First-principles data

formula & system & functional & remark & result \\
\hline
the reaction CoCp(CO)2* → CoCp(CO)* + CO* on Co/Si-terminated CoSi(100) precovered with 5.1 I per nm² & 1.56 nm² cell & rev-vdW-DF2 & this method missed its lab check on clean surfaces' barriers & activation barrier relative to the adsorbed reactant 0.67 eV; transition-state energy relative to the gas-phase reactant 0.09 eV; ΔEa,app (covered − clean), with gas-phase reference states 2.07 eV \\
MoF5* → MoF4* + F* on I-precovered, Si-terminated tetragonal MoSi2(112) (5.6 I/nm²) & supercell area of 1.24 nm² & RPBE//rev-vdW-DF2 & the surface itself rearranges; the layer rearranges into a higher form than its reference, and a lower one may exist; the search may have missed a lower arrangement of the layer; further bonds break past the saddle; the reactant is unbound in this method, so this means little & activation barrier relative to the adsorbed reactant 1.50 eV \\
reaction Ir(CH2CHCHCH2)(Cp)* → Ir(CH2CHCCH2)(Cp)* + H* on Ir(211) precovered with 7.7 O per nm² & supercell area of 1.82 nm² & RPBE//rev-vdW-DF2 & the barrier may be too high, as the path starts above the reactants' lowest state; the reactant is unbound in this method, so this means little & activation barrier relative to the adsorbed reactant 1.38 eV \\
reaction MoO2(acac)2* → MoO2(CH3C(O)CHC(CH2)O)(acac)* + H* on Mo(321) precovered with 7.8 H per nm² & 1.67 nm² cell, acac: acetylacetonate & r²SCAN+rVV10//rev-vdW-DF2 & the same calculation in rev-vdW-DF2 missed its lab check on clean surfaces' barriers; the barrier may be far too high, as the path may not begin at the reactant's lowest pose; further bonds break past the saddle & activation barrier relative to the adsorbed reactant 0.92 eV; transition-state energy relative to the gas-phase reactant -6.23 eV \\
the reaction HfCpCl2* → HfCl2* + (Cp)* on Si-terminated HfSi(210) (axes b < c < a) & - & optB88-vdW//rev-vdW-DF2 & the same calculation in rev-vdW-DF2 missed its lab check; DFT didn't follow the whole path & activation barrier relative to the adsorbed reactant 1.39 eV \\
Hf(CH3)* → Hf(CH2)* + H* on Hf/N-terminated HfN(100) & - & optB88-vdW//rev-vdW-DF2 & the same calculation in rev-vdW-DF2 missed its lab check; the barrier may be too low, as DFT didn't follow the whole path & activation barrier relative to the adsorbed reactant 0.59 eV \\
reaction Ni(CH2CHCH2)2* → Ni(CH2CHCH2)* + CH2CHCH2* on Ni-terminated δ-Ni2Si(100) (axes b < a < c) precovered with 2.9 N(CH3)2 per nm² & supercell area of 1.05 nm² & rev-vdW-DF2 & this method missed its lab check on clean surfaces' barriers; the layer rearranges into a higher form than its reference, and a lower one may exist; an adsorbed state may be short-lived; DFT didn't follow the whole path & activation barrier relative to the adsorbed reactant 0.32 eV \\
reaction Si2H6* → 2 SiH3* on Si-terminated CoSi2(111) precovered with 3.4 (EtCp) per nm² & supercell area of 1.49 nm² & optB88-vdW//rev-vdW-DF2 & the same calculation in rev-vdW-DF2 missed its lab check on clean surfaces' barriers; the layer has a lower arrangement that the search missed; DFT didn't follow the whole path & activation barrier relative to the adsorbed reactant 2.21 eV; transition-state energy relative to the gas-phase reactant 1.70 eV \\
MoOBr2* dissociation into MoOBr* and Br* on Si-terminated Mo3Si(110) with 11.8 preadsorbed O atoms per nm² & supercell area of 1.35 nm² & optB88-vdW//rev-vdW-DF2 & the same calculation in rev-vdW-DF2 missed its lab check on clean surfaces' barriers; the surface itself rearranges; the layer rearranges into a higher form than its reference, and a lower one may exist; the layer has a lower arrangement that the search missed; the saddle has no imaginary mode on a rigid slab & activation barrier relative to the adsorbed reactant 0.10 eV \\
fluorine loss from adsorbed CH3F (CH3F* → CH3* + F*) on the Ni/Si-terminated NiSi(010) slab with bulk axes b < a < c & - & optB88-vdW//rev-vdW-DF2 & the same calculation in rev-vdW-DF2 missed its lab check; a structure isn't fully relaxed & activation barrier relative to the adsorbed reactant 0.51 eV; transition-state energy relative to the gas-phase reactant 0.26 eV \\
reaction NiH(tmeda)Cl* → Ni(tmeda)Cl* + H* on Al-terminated NiAl(100) & tmeda: tetramethylethylenediamine & rev-vdW-DF2 & this method missed its lab check & activation barrier relative to the adsorbed reactant 0.50 eV \\
breakdown of CCF2 already adsorbed on rhodium (100) into CF2* and adsorbed C & - & r²SCAN+rVV10//rev-vdW-DF2 & the same calculation in rev-vdW-DF2 missed its lab check & activation barrier relative to the adsorbed reactant 0.99 eV \\
reaction AlCl3* → AlCl2* + Cl* on Al-terminated θ-CuAl2(001) precovered with 2.2 dmap per nm² & 1.83 nm² cell, dmap: 1-dimethylamino-2-propoxide & r²SCAN+rVV10//rev-vdW-DF2 & the same calculation in rev-vdW-DF2 missed its lab check on clean surfaces' barriers; the surface itself rearranges; the layer rearranges into a higher form than its reference, and a lower one may exist & activation barrier relative to the adsorbed reactant 0.58 eV \\
reaction Ru(cymene)(chd)* → Ru(cymene)* + chd* on Ru(10-15) precovered with 5.9 NH per nm² & 1.69 nm² cell, chd: 1,3-cyclohexadiene, cymene: p-cymene & r²SCAN+rVV10//rev-vdW-DF2 & the same calculation in rev-vdW-DF2 missed its lab check on clean surfaces' barriers; the layer rearranges into a higher form than its reference, and a lower one may exist; an adsorbate's ring lies on the surface, and has nearly left its metal; an adsorbed state may be short-lived; the search may have missed a lower arrangement of the layer & activation barrier relative to the adsorbed reactant 0.32 eV \\
the reaction SiF2CH3* → SiFCH3* + F* on Pt(111) & - & r²SCAN+rVV10//rev-vdW-DF2 & the same calculation in rev-vdW-DF2 missed its lab check & activation barrier relative to the adsorbed reactant 1.64 eV \\
splitting of SiBrCH3* into CH3* and SiBr* on the Mo5Si3(110) surface with silicon as the outermost layer & - & r²SCAN+rVV10//rev-vdW-DF2 & the same calculation in rev-vdW-DF2 missed its lab check & activation barrier relative to the adsorbed reactant 1.67 eV \\